Within DFT-PBEsol, HfZrN2 [P4/mmm] (+3% biaxial strain in the (001) plane) is found to have a density of states within about 0.2 eV of the Fermi level of 0.317 states/eV per atom, a mean Fermi velocity of 10.06 10⁵ m/s, an energy relative to the unstrained cell of 40.62 meV/atom and a mean in-plane stress, positive in tension of 16.91 GPa.

monoclinic MgZnSi$_{2}$N$_{4}$ [P2$_{1}$] (+1.6% uniaxial strain along [100]) was studied in DFT-PBEsol, where its longest distance from Mg to its first shell of neighbours equals 2.116 Å and its mean transverse strain equals -0.398 %.

Within PBE+D4, LaInGa [P-6m2] (+0.75% biaxial strain in the (10-10) plane) is found to have a density of states within about 0.2 eV of the Fermi level of 0.552 states/eV per atom and a mean Fermi velocity of 4.972 10⁵ m/s.

Zr3MoN4 [Cmmm] (at 12 GPa) was studied in DFT-r2SCAN, where its density of states within about 0.2 eV of the Fermi level equals 0.262 states/eV per atom.